With ωB97X-D3(BJ), we obtain for the reactant complex of the gas-phase reaction MoF6 + cyclo[NHSiH2NHSiH2] → Mo(NHSiH2NHSiH2F)F5 (singlet; second reactant: a molecular model of a silazane ring of two Si; surface modeled: silicon nitride) a distance between the Mo and F atoms whose bond is broken in the reaction of 1.86 Å, a molybdenum-fluorine bond order from Mayer analysis for the bond that the reaction breaks of 0.92, a distance between the Si and N atoms whose bond is broken in the reaction of 1.81 Å, a silicon-nitrogen bond order from Mayer analysis for the bond that the reaction breaks of 0.85, a r_Mo–N (bond formed during the reaction) of 2.23 Å and a MBO of the Mo–N bond that forms in the reaction of 0.62.